1. Au_Ru in a-Ru₅₀Zr₅₀, site average: RPBE on r²SCAN geometries (remark: not checked against measurements; a learned potential made the glass; sites were chosen for an easy hop of the host's atom) solute–vacancy binding energy for an adjacent Ru vacancy (positive = attraction) 0.09 eV, E_m (hop into adjacent Ru vacancy) 0.74 eV
2. Zn on Ru's site in amorphous Ru70Ta30, mean over sites: PBEsol on r²SCAN geometries (remark: not checked against measurements; a learned potential made the glass; sites were chosen for an easy hop of the host's atom) solute–vacancy binding energy for an adjacent Ru vacancy (positive = attraction) 0.22 eV, E_m (hop into adjacent Ru vacancy) 0.17 eV
3. V on Ru's site in amorphous Ru72B28, mean over sites: RPBE on r²SCAN geometries (remark: not checked against measurements; a learned potential made the glass; sites were chosen for an easy hop of the host's atom) solute–vacancy binding energy for an adjacent Ru vacancy (positive = attraction) -0.04 eV, E_m (hop into adjacent Ru vacancy) 0.56 eV
4. Re on Ru's site in amorphous Ru37Ta37N26, mean over sites: r2SCAN (remark: not checked against measurements; a learned potential made the glass; only 1 site gave a value; sites were chosen for an easy hop of the host's atom) solute–vacancy binding energy for an adjacent Ru vacancy (positive = attraction) -0.04 eV, activation energy offset from ruthenium self-diffusion by vacancy hopping (migration energy difference minus vacancy binding energy) 0.26 eV
5. Ti_Ru in a-Ru₅₀Zr₅₀, site average: PBEsol on r²SCAN geometries (remark: not checked against measurements; a learned potential made the glass; some hops differ from the host atom's; sites were chosen for an easy hop of the host's atom) solute–vacancy binding energy for an adjacent Ru vacancy (positive = attraction) -0.42 eV